According to DFT (r2SCAN), Na4Ca2TiP4 [Cc] has a V_zz(Ti) of 1.02 ×10²¹ V/m², a titanium electric field gradient (EFG) asymmetry parameter of 0.83, a Ti NQCC (absolute value) of 6.10 MHz and a highest zero-field quadrupole resonance frequency of the Ti nuclei of 1.21 MHz.